At the PBE0-D3(BJ)//ωB97X-D3(BJ) level, the Ti(CH3)Cl3···HN(CH3)2 reactant complex on the gas-phase protonolysis pathway to Ti(N(CH3)2)Cl3 + CH4 (singlet) (remark: not checked against measurements) shows an enthalpy at 298 K relative to the separated reactants of -70.2 kJ/mol.
According to r2SCAN ΔSCF, a cadmium–tellurium divacancy (Vac_Cd–Vac_Te) in zinc-blende CdTe (space group F-43m) (charge 0, atom: Cd with 3 Te at 2.76 to 2.78 Å, 3.5 Å from the defect) (remark: such values missed their lab check, which had only other elements) has a core-level Cd 3d binding-energy shift (relative to the perfect crystal) of 0.53 eV, an initial-state part of the Cd 3d shift (relative to the perfect crystal) of 0.45 eV and a final-state (screening) part of the Cd 3d shift (relative to the perfect crystal) of 0.08 eV.
At the harmonic transition-state theory on r2SCAN+rVV10//rev-vdW-DF2 level, the reaction cyclo[CH(O)CHCH2CH2CHCH]* → chd* + O* on Ir(100) (chd: 1,3-cyclohexadiene) (remark: the same calculation in rev-vdW-DF2 missed its lab check on barriers) shows a log10 of the forward rate constant in s⁻¹ (200 °C) of 3.1, a log10 of the forward rate constant in s⁻¹ (300 °C) of 4.9, a log10 of the forward rate constant in s⁻¹ (400 °C) of 6.1 and a log10 of the backward rate constant in s⁻¹ (300 °C, per site at unit coverages) of 0.1.
At the PBEsol level, the band of the up-and-down vibration of H bonded to three Mo (mixed with the in-plane vibration of H bonded to three Mo; 3 modes per cell) at the reacting site after the step SiH2* → SiH* + H* (earlier: SiH4 dissociates at its bond to H, then the fragment gives H to the face) on pristine Mo(110) slab (1.1 nm² cell) (remark: such values missed their lab check in r2SCAN+rVV10; the product may have lower forms) shows a harmonic wavenumber (intensity-weighted mean) of 1146 cm-1.
At the HSE06 level, F on O's site next to Ge on Zr's site in monoclinic ZrO2 (space group P21/c) (in its lowest form at each charge) (remark: not checked against measurements) shows a transition level above valence band (+1/-1) of 3.56 eV, a pressure coefficient of the transition level's height above the valence band (+1/-1) of 26 meV/GPa and a pressure coefficient of the transition level's depth below the conduction band (+1/-1) of -30 meV/GPa.
At the r2SCAN level, Hf on In's site next to a vacancy of O in bixbyite In2O3 (space group Ia-3) (on the In site with 6 O neighbours at a mean 2.19 Å, net spin 0 μB at charge +3 and 1 μB at charge +2) (remark: the pair isn't bound at some charges; from an extrapolated curve; such barriers missed their lab check, and real ones can be far lower) shows a classical capture barrier from the configuration-coordinate curves (electron capture at charge +3) of 0.04 eV and a Marcus capture barrier (electron capture at charge +3) of 0.05 eV.
According to r2SCAN+rVV10, the etch reaction MgF2(s) + CF3COOH(g) → MgF(CF3COO)(g) + HF(g) of solid MgF2 (space group P42/mnm) has an overall reaction energy per atom removed of 3.92 eV.
According to HSE06 ΔSCF on r2SCAN geometries, a Ga atom (neighbours O at 1.80, 1.86 and 1.94 Å; H at 1.55 Å; nearest metal Ga at 2.84 Å; 1.55 Å from the defect) at interstitial H (charge -1; as H on metal; nearest metals Ga at 1.5 Å, Zn at 2.1 Å, Ga at 2.5 Å, Ga at 2.8 Å and Ga at 2.9 Å) in amorphous Ga-Zn oxide (Ga:Zn = 5:1) (remark: not checked against measurements; a learned potential made the glass; usually not the lowest form at this charge; without the cell's charged background, about 0.2 eV higher per unit of positive charge) has a core-level Ga 2p binding-energy shift (relative to its element's mean in the defect-free film) of -0.36 eV.
At the HSE06 level, Ag on Zn's site next to Na on Zn's site in wurtzite ZnO (space group P63mc) (charge 0, spin 1, about Cs symmetry, nucleus: O with 3 Zn at 1.96 to 1.97 Å and 1 Ag at 2.13 Å, 2.13 Å from the atom with the most spin) shows an isotropic ¹⁷O hyperfine coupling a of -2.82 MHz, an axial ¹⁷O hyperfine coupling b (A∥ = a + 2b) of 3.97 MHz, a quadrupole coupling eQVzz/h of ¹⁷O of 1.58 MHz, a field-gradient asymmetry η of 0.38, a net spin on the atom (in its Voronoi cell) of 0.081 electrons and a net s spin on the atom (in its PAW sphere) of 0.001 electrons.
According to r2SCAN+rVV10, a 3-atom Sb cluster supported on H-covered Ru(0001) (one full layer of H, all in fcc hollows) (lowest heaped or upright form) has a shortest Sb-Sb distance within the cluster of 2.76 Å, a shortest distance to a surface Ru atom of 2.63 Å, a net Bader charge on the cluster of 0.50 e, a net Hirshfeld spin moment on the cluster of 0.0 μB and an adhesion energy against the free cluster frozen in this shape (positive if bound) of 2.96 eV.
According to ωB97M-V/C-PCM//B3LYP-D4 with no outer waters, the aqueous equilibrium [Co(SO4)(H2O)5]⁺ + SO4²⁻ ⇌ [Co(SO4)2(H2O)4]⁻ + H2O (ligand, in any protonation state: sulfate) (remark: the same calculation in ωB97M-V/SMD missed its lab check) has a log10 of the binding constant at 25 °C of 24.6.
According to PBEsol on HSE06 geometries, Li on the Ga site next to a N vacancy defect (Li_Ga–Vac_N) in α-GaN (charge 0, spin 1/2, about Cs symmetry, nucleus: Ga with 3 N at 1.90 to 1.91 Å, with the most spin, mean of 2 alike) (remark: this charge is never the stable one; the isotropic part lacks core polarization) has an isotropic ⁶⁹Ga hyperfine coupling a of 221 MHz and an axial ⁶⁹Ga hyperfine coupling b (A∥ = a + 2b) of 35.1 MHz.
At the PBE0-D3(BJ)/SMD//B3LYP-D4 level, the aqueous oxidation of the Si-B bond of SiH2(OH)-BH3⁻ (a cluster model of boron-doped silicon) by ClO⁻ (3 further explicit waters, etchant at 1 mol/L, one-step oxidation) (remark: this method missed its lab check; continuum solvation is poor at so high a charge) shows a Gibbs energy of the reactant complex relative to the separated reactants (25 °C) of 28.4 kJ/mol, a Gibbs energy of the transition state relative to the separated reactants (Si-O forms, B-O forms, Si-B breaks and O-Cl breaks, 25 °C) of 77.3 kJ/mol and a Gibbs energy of the product complex relative to the separated reactants (25 °C) of -427.8 kJ/mol.
At the DD-PBE0 on r2SCAN geometries level, amorphous Al2O3 with one added Fe atom (charge +2, mean over cells) (remark: not checked against measurements; a learned potential made the glass; the glass settles at the lowest site, which raises the barrier) shows a barrier to migrate 10 Å from its lowest site of 2.91 eV.
According to r2SCAN+rVV10 on rescaled r2SCAN geometries, Ar trapped at a vacancy of N in TaN (space group P-62m) (remark: not checked against measurements; the small cell strains the interstitial, raising its energy) has a log10 of the vacancies per host atom needed to trap half of the Ar (100 °C) of -29.7, a log10 of the vacancies per host atom needed to trap half of the Ar (400 °C) of -16.8 and a log10 of the vacancies per host atom needed to trap half of the Ar (800 °C) of -10.8.
At the one-shot HSE06 on r2SCAN+rVV10 orbitals and geometries level, an isolated slab with 6 metal-atom layers built from bulk P21/c ZrO2 in the (111) orientation (bare, doped with 1 Sr for Zr and 1 O vacancy per 49 Å² cell, dopants in the second cation layer) (remark: not checked against measurements; includes a lasting rearrangement of the host) shows a solution energy (taking up rock-salt SrO and giving off monoclinic ZrO2) of 0.007 eV per Sr.